HSE06 run on HfZrO4 [Pc], Mg migration by the interstitial mechanism, an ordered alloy, path: the lowest for long-range travel along one line, charge +2 (remark: not checked against measurements) finished: migration barrier = 2.51 eV
r2SCAN run on diffusion of the Si self-interstitial along the (114)[1-10] symmetric tilt grain boundary in C11b WSi2 (remark: not checked against measurements; may depend on the cell's width) finished: [22-1] migration barrier = 1.37 eV, lowest-direction migration energy relative to bulk = -0.15 eV, migration barrier in the easiest direction minus the bulk's, plus the segregation energy = -4.41 eV
PBEsol run on Cu, diffusion of the Ni(Cu)-v(Cu) complex, path: the lowest for long-range travel finished: migration barrier = 1.14 eV
PBEsol run on Ni adatom on the Ni/Si-terminated L1_2 Ni3Si(110) surface, most stable termination, unreconstructed (remark: the same calculation in r2SCAN missed its lab check on pure metals' adatoms) finished: energy barrier to migration parallel to [001] = 1.19 eV, ΔE_f + ΔE_m for diffusive transport along [001], stoichiometric crystal at 300 °C = 1.67 eV, E_m (⊥ [001]) = 1.15 eV, E_a of diffusion ⊥ [001], formation energy included, stoichiometric crystal at 300 °C = 1.62 eV
RPBE on r2SCAN geometries run on TaN [P-6m2, no. 187], interstitial silicon diffusion (remark: not checked against measurements) finished: activation energy for migration within the (001) plane = 2.73 eV, upper bound on the 3D migration barrier = 4.50 eV, solution energy at the highest saddle point, relative to bulk Si = 10.90 eV, E_int − E_min, with E_int for the true interstitial and E_min for the lowest-energy form, on a host site = 1.59 eV, interstitial migration energy E_m along a path that never takes a substitutional site = 1.14 eV
PBEsol run on V_Ir at the fcc Ir(100) surface, non-reconstructed surface (remark: the same calculation in r2SCAN missed its lab check on pure metals' adatoms) finished: migration barrier = 1.69 eV, activation energy of diffusion, formation plus migration = 2.52 eV
r2SCAN+rVV10 run on diffusion of the Cu self-interstitial along the coincidence interface of Al-terminated θ-CuAl2(001) with two sheets of graphene, 3:20 surface unit cell match, twist angle 15°, graphene strain 3.5% and -0.4% (remark: the same calculation in r2SCAN missed its lab check; an idealized interface) finished: [010] migration barrier = 0.42 eV, [-100] migration barrier = 0.42 eV, lowest-direction migration energy relative to bulk = -0.34 eV, migration barrier in the easiest direction minus the bulk's, plus the segregation energy = -0.96 eV
RPBE run on W vacancy on Si-terminated W5Si3-type W5Si3(110), top atoms rearranged into the most stable geometry found in the bulk-terminated surface cell (remark: the same calculation in r2SCAN missed its lab check on pure metals' adatoms; a lower path may exist) finished: E_m (⊥ [001]) = 4.28 eV, E_a of diffusion ⊥ [001], formation energy included, stoichiometric crystal at 300 °C = 5.76 eV
r2SCAN run on Mo2N [I41/amd], W migration by the interstitial mechanism (remark: not checked against measurements; the host's order may not be its lowest; the perfect host can distort, which makes this less sure; a lower, rearranged form of the interstitial may be missing; a lower path may be missing) finished: migration barrier E_m (∥ [010]) = 0.74 eV, upper bound on the 3D migration barrier = 0.88 eV, solution energy at the highest saddle point, relative to bulk W = 7.71 eV, interstitial migration energy E_m along a path that never takes a substitutional site = 0.67 eV
HSE06 run on monoclinic Ga2O3, interstitial copper diffusion, path: the lowest for long-range travel along one line, charge +1 (remark: not checked against measurements) finished: migration barrier = 0.16 eV, ΔV_m (> 0 if the migration barrier rises under compression) = -0.4 Å^3, ∂E_m/∂ε_biax in the (001) plane, tensile strain positive = 6 meV/%, dE_m/dε (uniaxial stress ∥ [100], tensile ε > 0) = -3 meV/%
RPBE on r2SCAN geometries run on NiAl [Pm-3m, no. 221], vacancy-mediated migration of rhodium, on the Al sublattice, in a pair with one Al vacancy (remark: not checked against measurements; a lower, disordered structure isn't counted; an upper bound; activation energies built on it missed their lab check) finished: barrier to long-range 3D migration = 1.99 eV, highest saddle-point energy for solute jumps, relative to the most stable solute–vacancy pair = 0.94 eV
PBEsol run on lone rhodium atom adsorbed on the (331) plane of its own fcc crystal (Rh), in a larger supercell of 180 lattice sites, no surface reconstruction (remark: the same calculation in r2SCAN missed its lab check) finished: energy barrier to migration parallel to [-110] = 0.67 eV